Computed values

[GGA-PBEsol] CoNiSi2, (110) film, about 9 Å thick ({110} on the underlying tetragonal axes), with Fe for the outermost Co: D(E) averaged from about 0.2 eV below to about 0.2 eV above EF = 0.731 states/eV per atom, electron spin polarization in an energy window around EF = -30.12 %, highest spin moment of any atom = 1.278 Bohr magnetons
[r²SCAN] Ag₃Zn₃Sn₂ [Pmm2, No. 25], Bi replacing Sn (site 2 of 2), on 1 of 8 sublattice sites: energy of substitution = 0.1 eV
[r²SCAN] NbW₃Se₈ [P-6m2, No. 187], I replacing Se (site 2 of 4), on 1 of 24 sublattice sites: D(E) averaged from about 0.4 eV below to about 0.4 eV above EF = 0.275 states/eV per atom
[Stillinger-Weber (force field)] ZnCd₅S₂Se₄ [R3, No. 146]: bulk elastic modulus = 58 GPa